Calculated properties

When C2 Ge4 Si4 Sn1 Zr1 (space group #25) (superlattice, 2/2 stacking) is calculated with PBEsol, the average distance from Zr to its 2 nearest neighbors is 2.172 Å.